Compound; System; Method; Remark; Result
Ru–CH2 bond cleavage in adsorbed Ru(CH2), giving Ru* + CH2*, on Ru(0001); -; rev-vdW-DF2; this method missed its lab check; E_TS − E_IS, with the adsorbed reactant as initial state 0.18 eV
NHN(a) → N2(a) + H(a) on the Ni(111) facet; -; RPBE//rev-vdW-DF2; -; E_TS − E_IS, with the adsorbed reactant as initial state 0.84 eV
H atom transfer from adsorbed CH3 to the Si-terminated CoSi2(111) surface, leaving CH2*; -; optB88-vdW//rev-vdW-DF2; the same calculation in rev-vdW-DF2 missed its lab check; E_TS − E_IS, with the adsorbed reactant as initial state 0.83 eV
surface step cyclo[CCH2CH2CHCHCHCH2CH]* → cyclo[CCH2CHCHCHCHCH2CH]* + H* on the Al-terminated θ-CuAl2(001) surface; -; optB88-vdW//rev-vdW-DF2; the same calculation in rev-vdW-DF2 missed its lab check; E_TS − E_IS, with the adsorbed reactant as initial state 1.26 eV
the reaction Ta(NH2)(HF)F2* → Ta(NH2)F2* + HF* on N-terminated ε-TaN(10-11); -; optB88-vdW//rev-vdW-DF2; "the same calculation in rev-vdW-DF2 missed its lab check; a reactant or product has no intact minimum"; E_TS − E_IS, with the adsorbed reactant as initial state 0.10 eV
reaction cyclo[CH(SiH3)CHCHCHCH]* → (Cp)* + SiH3* on Sc/Si-terminated ScSi(010) (axes c < a < b); -; rev-vdW-DF2; "this method missed its lab check; the program warned about an electronic state"; E_TS − E_IS, with the adsorbed reactant as initial state 0.40 eV
CH3N(CH2)CH2CHN(C)CH3* → CH3N(C)CHCH2N(CH2)CH2* + H* on Al/Co-terminated CoAl(110); -; RPBE//rev-vdW-DF2; -; E_TS − E_IS, with the adsorbed reactant as initial state 0.87 eV
the reaction CH3OH* → CH2OH* + H* on Si-terminated C54-TiSi2(111); -; rev-vdW-DF2; this method missed its lab check; "E_TS − E_IS, with the adsorbed reactant as initial state 1.38 eV; apparent activation energy relative to the gas-phase reactant 0.90 eV"
Cl atom transfer from adsorbed SiH2Cl to the Si-terminated Mo5Si3(110) surface, leaving SiH2*; -; RPBE//rev-vdW-DF2; -; E_TS − E_IS, with the adsorbed reactant as initial state 0.91 eV
reaction Ti(C6H6)* → Ti(cyclo[CCHCHCHCHCH])* + H* on Al-terminated Al3Ti(110); -; RPBE//rev-vdW-DF2; -; E_TS − E_IS, with the adsorbed reactant as initial state 1.91 eV
surface step Ir(C2H4)2(acac)* → Ir(C2H4)2* + acac* on the Ir(111) surface; acac: acetylacetonate; rev-vdW-DF2; "this method missed its lab check; it probably has a faster way to split; DFT didn't follow the whole path"; "E_TS − E_IS, with the adsorbed reactant as initial state 0.44 eV; apparent activation energy relative to the gas-phase reactant -2.04 eV"
reaction cyclo[CH2CH2CH2CH2CH2CH2]* → cyclo[CH2CH2CH2CH2CH2CH]* + H* on Mo/N-terminated β-Mo2N(001); -; RPBE//rev-vdW-DF2; the reactant is unbound in this method, so this means little; E_TS − E_IS, with the adsorbed reactant as initial state 1.06 eV
reaction Al(N(CH3)2)2(iPr-amd)* → Al(N(CH3)2)2* + iPr-amd* on Al/Ni-terminated NiAl(110); iPr-amd: N,N'-diisopropylacetamidinate; r2SCAN+rVV10//rev-vdW-DF2; "the same calculation in rev-vdW-DF2 missed its lab check; the barrier may be too low, as DFT didn't follow the whole path"; "E_TS − E_IS, with the adsorbed reactant as initial state 0.65 eV; apparent activation energy relative to the gas-phase reactant -1.52 eV"
AlHBr_ad → AlH_ad + Br_ad on Al-terminated γ-TiAl (110); -; RPBE//rev-vdW-DF2; -; E_TS − E_IS, with the adsorbed reactant as initial state 0.27 eV
reaction NiCp(NO)* → Ni(Cp)* + NO* on Si-terminated NiSi2(111); -; optB88-vdW//rev-vdW-DF2; the same calculation in rev-vdW-DF2 missed its lab check; "E_TS − E_IS, with the adsorbed reactant as initial state 0.55 eV; apparent activation energy relative to the gas-phase reactant -1.16 eV"
reaction Ni(NO)* → Ni* + NO* on Ni-terminated δ-Ni2Si(100) (axes b < a < c); -; RPBE//rev-vdW-DF2; an earlier saddle may be higher; E_TS − E_IS, with the adsorbed reactant as initial state 0.50 eV
H atom transfer from adsorbed CH3CH(CH2)CH3 to the Al-terminated Al3Ta(110) surface, leaving CH3C(CH2)CH3*; -; RPBE//rev-vdW-DF2; -; E_TS − E_IS, with the adsorbed reactant as initial state 1.02 eV
the reaction AlF3* → AlF2* + F* on Al-terminated RuAl(100); -; optB88-vdW//rev-vdW-DF2; the same calculation in rev-vdW-DF2 missed its lab check; "E_TS − E_IS, with the adsorbed reactant as initial state 1.04 eV; apparent activation energy relative to the gas-phase reactant -1.75 eV"
CH3OH(a) → CH2OH(a) + H(a) on the Mo(111) facet; -; RPBE//rev-vdW-DF2; -; "E_TS − E_IS, with the adsorbed reactant as initial state 0.92 eV; apparent activation energy relative to the gas-phase reactant 0.53 eV"
SiHI3(a) → SiHI2(a) + I(a) on the Cu(111) facet; -; optB88-vdW//rev-vdW-DF2; "the same calculation in rev-vdW-DF2 missed its lab check; it probably has a faster way to split; a reactant or product has no intact minimum"; "E_TS − E_IS, with the adsorbed reactant as initial state 0.03 eV; apparent activation energy relative to the gas-phase reactant -0.89 eV"
dissociation of adsorbed C2H5 into adsorbed C2H4 and adsorbed H on the Ru/Si-terminated (110) surface of CsCl-type RuSi; -; rev-vdW-DF2; this method missed its lab check; E_TS − E_IS, with the adsorbed reactant as initial state 0.75 eV
Al(CH2CHCH2)(CH3)* dissociation into Al(CH3)* and CH2CHCH2* on the Al/Rh-terminated RhAl(110) surface; -; rev-vdW-DF2; this method missed its lab check; E_TS − E_IS, with the adsorbed reactant as initial state 0.10 eV
fragmentation of adsorbed SiICH3 into CH3 and SiI adspecies on Si-terminated TaSi2(10-12); -; rev-vdW-DF2; "this method missed its lab check; the surface itself rearranges"; E_TS − E_IS, with the adsorbed reactant as initial state 0.84 eV
SiBr3I_ads → SiBr2I_ads + Br_ads on silicon-terminated tetragonal MoSi2(112); -; r2SCAN+rVV10//rev-vdW-DF2; "the same calculation in rev-vdW-DF2 missed its lab check; an adsorbate has partly split"; E_TS − E_IS, with the adsorbed reactant as initial state 0.15 eV